Simulation summary

Ag₂SiS₃ [P2₁/c] by r2SCAN, of the electrons alone, at long wavelengths -> optical index n 2.410, Δn 0.063